Relaxed structures from a DFT study of Si on Al's site at the As core of the 30° Shockley partial in AlAs (F-43m)

They can include metastable forms and reference structures, such as a clean host or a free molecule. Learned potentials proposed many of the starting structures, and made any amorphous part.

The defect in the dipole's cell (Al287As288Si, charge +1), relaxed in r2SCAN:
576
Lattice="21.4726 -19.6914 0.9582 20.3661 19.6914 -0.876 0 0 16.0645" pbc="T T T"
As 12.507 9.409 -0.378
Al 14.848 10.225 -0.254
Al 28.768 10.229 -0.31
As 17.217 6.14 -0.207
As 24.186 6.129 -0.176
Al 26.498 6.941 -0.231
Al 19.544 6.95 -0.174
As 19.514 9.408 -0.186
As 26.464 9.401 -0.233
Al 21.835 10.221 -0.181
As 14.875 12.689 -0.228
Al 17.208 13.507 -0.152
Al 24.148 13.493 -0.173
Al 24.258 3.671 -0.121
As 21.835 12.682 -0.144
As 17.275 15.968 -0.062
As 24.169 15.961 -0.097
Al 15.223 0.414 0.024
Al 22.068 0.397 0.025
Al 19.605 16.804 -0.038
As 12.962 -0.464 0.108
Al 26.909 -2.863 0.221
Al 13.019 -2.93 0.275
As 29.343 -6.955 0.381
As 31.693 -3.599 0.369
Al 10.74 -6.305 0.465
Al 31.671 -6.082 0.473
As 10.773 -3.882 0.473
As 8.401 -7.016 0.601
Al 6.104 -2.927 0.705
Al 34.048 -2.819 0.827
As 6.177 -0.409 0.821
Al 3.899 0.468 0.935
As 41.281 -0.424 1.069
Al 38.978 0.411 1.132
As 34.215 -0.376 1.227
As 4.222 2.896 1.204
Al 6.577 3.666 1.288
As 6.657 6.127 1.359
Al 34.544 3.749 1.477
As 34.583 6.199 1.513
As 32.237 3.02 1.635
Al 8.999 6.932 1.554
Al 11.347 10.265 1.608
As 11.445 2.816 1.672
As 13.706 6.139 1.707
Al 29.954 7.005 1.659
As 29.937 9.454 1.68
As 9.588 -0.607 1.787
Al 13.774 3.684 1.782
Al 27.724 3.679 1.827
As 20.707 6.131 1.841
As 27.662 6.141 1.77
Al 23.026 6.944 1.832
Al 16.042 6.956 1.788
As 16.022 9.414 1.766
As 22.992 9.403 1.823
Al 18.352 10.228 1.82
Al 25.306 10.213 1.784
As 25.296 12.674 1.818
As 30.082 -0.431 1.918
As 18.456 2.86 1.888
As 25.42 2.856 1.892
Al 20.778 3.674 1.901
As 18.365 12.689 1.857
Al 20.687 13.507 1.875
Al 23.058 16.8 1.942
As 23.255 -0.424 2.035
Al 18.602 0.408 2.045
Al 25.562 0.399 2.001
As 20.742 15.97 1.961
As 16.291 -0.415 2.088
Al 11.792 0.407 2.056
As 18.758 -16.817 2.209
Al 21.068 -15.983 2.171
As 21.14 -13.525 2.247
Al 21.139 -6.148 2.248
As 21.079 -3.692 2.177
Al 16.438 -2.873 2.205
Al 23.398 -2.877 2.18
Al 16.524 -12.69 2.308
Al 23.458 -12.701 2.255
As 16.529 -10.234 2.333
As 23.489 -10.244 2.281
Al 18.842 -9.421 2.285
Al 25.817 -9.432 2.323
As 18.822 -6.963 2.267
As 25.812 -6.973 2.294
Al 14.181 -6.168 2.35
As 14.137 -3.705 2.306
As 28.099 -3.691 2.269
Al 30.422 -2.832 2.306
Al 32.215 0.667 2.303
Al 28.141 -6.148 2.365
Al 9.558 -3.022 2.409
As 30.495 -10.284 2.465
Al 11.891 -9.451 2.465
As 11.876 -6.997 2.496
As 32.84 -6.949 2.512
Al 7.234 -6.209 2.617
Al 35.184 -6.159 2.728
As 7.247 -3.747 2.677
As 35.242 -3.699 2.816
Al 7.515 0.438 2.769
Al 37.594 -2.886 2.912
As 2.873 -0.424 2.964
Al 0.565 0.418 3.028
As 37.822 -0.432 3.117
Al 35.518 0.373 3.217
As 7.823 2.838 3.272
As 35.665 2.856 3.445
Al 33.43 6.996 3.541
Al 10.198 3.604 3.612
As 10.184 6.081 3.591
As 12.515 9.419 3.639
Al 31.143 3.823 3.676
As 31.101 6.258 3.664
Al 12.516 6.947 3.694
Al 28.776 10.245 3.701
As 14.944 2.858 3.83
As 28.888 2.858 3.824
As 17.212 6.133 3.81
As 24.191 6.133 3.837
Al 19.54 6.948 3.843
Al 26.503 6.955 3.782
As 19.515 9.407 3.829
As 26.47 9.414 3.782
Al 14.851 10.237 3.763
Al 21.837 10.223 3.835
As 14.87 12.701 3.791
Al 24.16 13.504 3.844
As 21.948 2.856 3.917
Al 17.28 3.677 3.879
Al 24.257 3.674 3.892
As 21.845 12.686 3.871
Al 17.204 13.511 3.867
As 24.214 15.972 3.92
As 19.79 -0.42 4.046
As 26.689 -0.424 4.044
Al 22.092 0.4 4.03
Al 28.993 0.379 3.963
As 17.262 15.972 3.962
Al 19.591 16.803 3.982
Al 15.085 0.41 4.071
As 22.221 -16.812 4.171
Al 17.598 -15.994 4.232
Al 24.541 -15.975 4.188
As 17.605 -3.695 4.21
As 24.575 -3.699 4.21
Al 19.914 -2.874 4.176
Al 26.898 -2.87 4.245
As 12.744 -0.43 4.188
As 17.666 -13.529 4.301
As 24.625 -13.52 4.263
Al 19.978 -12.704 4.263
Al 26.96 -12.715 4.324
As 26.998 -10.251 4.34
As 19.999 -10.243 4.29
Al 22.318 -9.424 4.286
As 15.352 -6.973 4.342
As 22.305 -6.967 4.265
Al 17.661 -6.152 4.276
Al 24.631 -6.155 4.288
Al 12.958 -2.885 4.301
As 13.066 -10.25 4.442
Al 15.373 -9.429 4.352
Al 29.332 -9.424 4.449
As 29.347 -6.95 4.396
As 31.709 -3.589 4.381
Al 10.687 -6.151 4.492
Al 31.677 -6.077 4.486
As 10.643 -3.655 4.508
As 8.39 -6.988 4.613
Al 6.165 -2.901 4.736
Al 34.087 -2.85 4.83
As 6.432 -0.433 4.826
Al 32.285 0.666 4.892
Al 4.093 0.422 4.95
As 41.23 -0.423 5.092
Al 38.927 0.413 5.164
As 4.265 2.875 5.214
As 34.426 -0.443 5.261
Al 6.607 3.687 5.279
As 6.665 6.146 5.376
Al 34.567 3.754 5.477
As 34.591 6.204 5.531
Al 9.006 6.944 5.563
Al 11.349 10.273 5.623
As 11.398 2.793 5.705
As 32.28 2.998 5.655
As 13.697 6.124 5.727
Al 29.947 7.017 5.688
As 29.932 9.464 5.699
Al 13.745 3.661 5.808
Al 27.714 3.683 5.816
As 27.657 6.146 5.783
Al 16.035 6.948 5.804
Al 23.028 6.943 5.846
As 16.02 9.409 5.779
As 22.991 9.401 5.839
Al 18.351 10.225 5.835
Al 25.305 10.21 5.801
As 25.292 12.668 5.839
As 18.464 2.862 5.902
As 25.412 2.857 5.905
Al 20.783 3.675 5.916
As 20.71 6.132 5.856
As 18.368 12.685 5.869
Al 20.689 13.507 5.887
Al 23.062 16.808 5.943
As 16.325 -0.421 6.047
As 30.278 -0.364 5.96
Al 18.625 0.409 6.032
Al 25.529 0.399 6.032
As 20.747 15.969 5.968
As 23.23 -0.427 6.062
As 18.746 -16.816 6.225
Al 21.06 -15.983 6.188
As 21.075 -3.693 6.199
Al 16.44 -2.877 6.206
Al 23.393 -2.88 6.2
As 21.138 -13.524 6.262
Al 16.53 -12.686 6.324
Al 23.457 -12.695 6.271
As 23.491 -10.237 6.296
Al 18.843 -9.419 6.304
Al 25.822 -9.426 6.338
As 18.819 -6.962 6.288
As 25.822 -6.964 6.309
Al 21.137 -6.149 6.268
As 14.14 -3.714 6.284
As 28.125 -3.669 6.281
Al 30.453 -2.795 6.317
Al 11.657 0.395 6.269
As 16.531 -10.23 6.354
Al 11.891 -9.456 6.45
As 11.88 -7.007 6.446
Al 14.184 -6.173 6.35
Al 28.152 -6.133 6.379
As 30.499 -10.274 6.48
As 32.839 -6.942 6.529
Al 7.231 -6.218 6.647
Al 9.534 -3.011 6.641
As 7.229 -3.766 6.735
Al 35.182 -6.154 6.754
As 35.231 -3.694 6.858
Al 37.582 -2.877 6.939
As 2.881 -0.415 6.927
Al 0.578 0.422 7.005
Al 7.37 0.444 6.983
As 37.779 -0.419 7.174
As 9.541 -0.603 7.261
Al 35.473 0.434 7.304
As 7.782 2.863 7.302
As 35.665 2.893 7.473
Al 10.168 3.62 7.633
As 10.176 6.094 7.607
Al 33.424 7.004 7.555
Al 31.121 3.758 7.666
As 31.11 6.211 7.668
Al 12.512 6.952 7.707
As 12.515 9.424 7.654
Al 28.766 10.237 7.723
As 14.969 2.862 7.84
As 28.854 2.883 7.83
As 17.219 6.143 7.825
Al 26.498 6.943 7.801
As 19.515 9.41 7.846
As 26.464 9.402 7.799
Al 14.854 10.234 7.778
As 14.879 12.696 7.804
Al 29.029 0.432 7.913
As 21.946 2.854 7.936
Al 17.291 3.69 7.891
Al 24.259 3.672 7.911
As 24.186 6.13 7.856
Al 19.546 6.952 7.858
Al 21.836 10.222 7.851
As 21.835 12.682 7.889
Al 17.212 13.511 7.88
Al 24.147 13.496 7.859
As 24.171 15.959 7.938
As 26.727 -0.414 8.03
As 17.279 15.971 7.971
Al 19.61 16.806 7.994
As 12.998 -0.459 8.15
As 19.757 -0.416 8.074
Al 15.244 0.42 8.063
Al 22.069 0.398 8.057
As 22.229 -16.81 8.178
Al 24.553 -15.976 8.183
As 17.589 -3.689 8.229
As 24.585 -3.694 8.224
Al 19.901 -2.871 8.194
Al 17.606 -15.987 8.254
As 17.67 -13.524 8.319
As 24.629 -13.52 8.271
Al 19.982 -12.702 8.28
Al 26.962 -12.711 8.337
As 20.004 -10.242 8.306
Al 22.323 -9.423 8.302
As 22.311 -6.965 8.28
Al 24.637 -6.153 8.303
Al 17.651 -6.148 8.294
Al 13.017 -2.923 8.311
Al 26.909 -2.864 8.253
As 26.998 -10.247 8.358
Al 15.362 -9.424 8.369
As 15.337 -6.966 8.362
As 29.343 -6.95 8.413
As 31.694 -3.596 8.401
As 13.047 -10.23 8.459
Al 29.331 -9.423 8.464
Al 10.742 -6.31 8.5
Al 31.673 -6.079 8.504
As 10.779 -3.896 8.506
As 8.398 -7.007 8.633
Al 6.099 -2.898 8.756
Al 34.049 -2.818 8.859
As 6.157 -0.423 8.926
Al 3.916 0.454 8.997
As 41.292 -0.422 9.103
Al 38.986 0.411 9.164
As 4.234 2.895 9.237
As 34.216 -0.375 9.257
Al 6.589 3.698 9.293
As 6.655 6.153 9.403
Al 34.544 3.749 9.508
As 34.584 6.2 9.545
Al 9.001 6.946 9.58
Al 11.349 10.272 9.639
As 11.445 2.826 9.69
As 32.237 3.021 9.667
As 13.71 6.145 9.737
Al 29.954 7.004 9.69
As 29.937 9.453 9.709
As 9.616 -0.614 9.793
Al 13.771 3.689 9.81
As 27.662 6.141 9.802
Al 16.045 6.959 9.82
As 16.025 9.418 9.798
Al 25.308 10.215 9.816
As 25.299 12.677 9.85
As 18.459 2.862 9.92
As 25.42 2.856 9.924
Al 20.78 3.676 9.933
Al 27.724 3.679 9.859
As 20.708 6.133 9.874
Al 23.027 6.946 9.864
As 22.993 9.405 9.855
Al 18.354 10.23 9.852
As 18.367 12.691 9.89
Al 20.689 13.509 9.907
As 30.082 -0.43 9.95
Al 25.562 0.399 10.034
As 20.744 15.971 9.996
Al 23.06 16.804 9.971
As 16.305 -0.414 10.127
As 23.255 -0.424 10.067
Al 11.8 0.415 10.076
Al 18.611 0.41 10.082
As 18.759 -16.817 10.24
Al 21.069 -15.984 10.199
As 21.079 -3.692 10.209
Al 16.441 -2.872 10.239
Al 23.399 -2.878 10.212
As 21.142 -13.525 10.278
Al 16.524 -12.69 10.339
Al 23.462 -12.701 10.284
As 23.49 -10.244 10.313
Al 18.843 -9.421 10.316
As 18.822 -6.963 10.298
As 25.813 -6.973 10.328
Al 21.139 -6.148 10.28
As 14.139 -3.705 10.339
As 28.099 -3.691 10.302
Al 30.423 -2.831 10.338
Al 32.215 0.668 10.333
As 16.53 -10.234 10.364
Al 25.819 -9.433 10.358
Al 14.181 -6.167 10.383
Al 28.141 -6.147 10.398
Al 9.569 -3.014 10.432
As 30.497 -10.272 10.498
Al 11.893 -9.453 10.499
As 11.879 -7.001 10.531
As 32.842 -6.943 10.544
Al 7.237 -6.203 10.654
As 7.255 -3.74 10.717
Al 35.186 -6.156 10.76
As 35.242 -3.696 10.848
Al 7.547 0.437 10.786
Al 37.594 -2.884 10.943
As 2.865 -0.422 11.02
As 37.822 -0.43 11.147
Al 0.56 0.421 11.073
Al 35.518 0.374 11.247
As 7.825 2.841 11.288
As 35.665 2.857 11.477
Al 10.194 3.614 11.623
As 10.185 6.088 11.617
Al 33.43 6.995 11.574
Al 31.143 3.822 11.708
As 31.101 6.257 11.695
Al 12.517 6.95 11.721
As 12.515 9.422 11.671
Al 28.779 10.238 11.732
As 17.213 6.135 11.843
Al 26.503 6.953 11.814
As 26.471 9.413 11.813
Al 14.851 10.238 11.795
As 14.87 12.702 11.823
As 14.946 2.859 11.858
As 21.948 2.856 11.949
As 28.888 2.858 11.856
Al 17.282 3.678 11.91
Al 24.258 3.674 11.925
As 24.192 6.133 11.87
Al 19.542 6.949 11.876
As 19.517 9.409 11.862
Al 21.839 10.225 11.867
As 21.849 12.69 11.904
Al 17.203 13.512 11.899
Al 24.165 13.507 11.874
Al 28.993 0.379 11.995
As 17.259 15.972 11.995
As 24.221 15.982 11.953
Al 19.586 16.804 12.013
As 19.793 -0.42 12.083
As 26.689 -0.424 12.076
Al 15.093 0.413 12.102
Al 22.095 0.401 12.064
As 22.218 -16.809 12.203
Al 24.537 -15.971 12.2
As 17.608 -3.696 12.242
As 24.576 -3.699 12.243
Al 19.916 -2.874 12.209
As 12.749 -0.428 12.212
Al 17.598 -15.994 12.262
As 17.666 -13.528 12.332
As 24.624 -13.518 12.297
Al 19.978 -12.704 12.293
As 19.999 -10.243 12.322
Al 22.319 -9.424 12.317
As 22.306 -6.966 12.297
Al 17.663 -6.153 12.309
Al 24.631 -6.155 12.321
Al 12.964 -2.884 12.333
Al 26.899 -2.87 12.277
Al 26.959 -12.713 12.363
As 26.998 -10.249 12.381
Al 15.374 -9.43 12.384
As 15.354 -6.975 12.374
As 29.347 -6.949 12.43
As 31.708 -3.589 12.413
As 13.068 -10.252 12.476
Al 29.332 -9.424 12.483
Al 10.691 -6.152 12.525
Al 31.677 -6.077 12.519
As 10.647 -3.651 12.537
As 8.396 -6.995 12.642
Al 6.179 -2.913 12.782
Al 34.086 -2.85 12.862
As 6.462 -0.4 12.927
Al 32.284 0.666 12.923
Al 4.074 0.436 13.005
As 41.215 -0.423 13.127
Al 38.916 0.414 13.198
As 4.246 2.882 13.241
As 34.426 -0.443 13.292
Al 6.587 3.665 13.272
As 6.667 6.123 13.417
Al 34.567 3.754 13.51
As 34.592 6.203 13.563
Al 9.004 6.934 13.591
As 11.397 2.805 13.723
As 32.28 2.998 13.687
Al 29.948 7.014 13.72
As 29.934 9.46 13.731
Al 11.347 10.267 13.655
Al 13.755 3.663 13.837
Al 27.715 3.683 13.849
As 13.695 6.124 13.757
As 27.658 6.145 13.815
Al 16.035 6.948 13.836
As 16.019 9.408 13.811
Al 25.305 10.206 13.833
As 18.463 2.861 13.934
As 25.412 2.857 13.937
Al 20.783 3.674 13.948
As 20.709 6.131 13.889
Al 23.027 6.942 13.878
As 22.991 9.4 13.871
Al 18.35 10.224 13.867
As 18.366 12.684 13.901
As 25.29 12.665 13.871
Al 20.688 13.505 13.918
As 30.278 -0.365 13.993
As 20.742 15.968 13.999
Al 23.056 16.802 13.973
As 16.322 -0.423 14.081
As 23.231 -0.427 14.096
Al 18.624 0.408 14.066
Al 25.53 0.399 14.065
Al 21.056 -15.98 14.218
As 21.076 -3.693 14.232
Al 16.443 -2.879 14.238
Al 23.394 -2.879 14.232
As 18.743 -16.815 14.258
As 21.135 -13.522 14.295
Al 23.453 -12.693 14.301
As 23.49 -10.236 14.328
Al 18.844 -9.42 14.336
As 18.82 -6.963 14.321
As 25.821 -6.963 14.343
Al 21.137 -6.149 14.3
As 14.143 -3.716 14.316
As 28.124 -3.669 14.314
Al 11.666 0.421 14.273
Al 16.53 -12.687 14.356
As 16.531 -10.231 14.386
Al 25.82 -9.424 14.374
Al 14.187 -6.175 14.382
Al 28.152 -6.133 14.413
Al 30.453 -2.795 14.35
As 30.497 -10.283 14.514
Al 11.892 -9.457 14.483
As 11.882 -7.006 14.479
As 32.837 -6.947 14.562
Al 7.235 -6.246 14.677
Al 9.526 -3.03 14.661
Al 35.18 -6.157 14.787
As 7.234 -3.791 14.765
As 35.228 -3.696 14.89
Al 37.578 -2.878 14.972
As 2.859 -0.419 14.957
Al 0.557 0.426 15.037
Si 7.394 0.413 15.029
As 37.771 -0.42 15.208
As 9.515 -0.592 15.321
Al 35.468 0.434 15.337
As 7.755 2.788 15.311
As 35.664 2.893 15.506
As 10.157 6.064 15.64
Al 33.424 7.003 15.588
Al 10.191 3.585 15.676
Al 31.122 3.758 15.699
As 31.11 6.211 15.702
Al 12.504 6.933 15.741
Al 29.03 0.432 15.945
As 14.964 2.858 15.872
As 28.854 2.883 15.862
Al 17.29 3.686 15.923
As 21.945 2.853 15.969
As 19.756 -0.417 16.107
As 26.728 -0.414 16.063
As 22.223 -16.808 16.211
Al 24.544 -15.967 16.214
Al 19.902 -2.872 16.226
Al 17.604 -15.986 16.287
As 24.623 -13.516 16.303
Al 19.98 -12.702 16.313
As 20.003 -10.242 16.339
Al 22.321 -9.423 16.335
As 22.311 -6.965 16.313
Al 24.636 -6.151 16.336
Al 17.652 -6.15 16.327
As 17.59 -3.69 16.262
As 24.585 -3.693 16.257
As 17.669 -13.524 16.352
Al 26.959 -12.719 16.369
As 26.997 -10.255 16.39
Al 15.363 -9.426 16.402
As 15.338 -6.967 16.394
As 13.047 -10.23 16.492
Al 29.33 -9.429 16.497
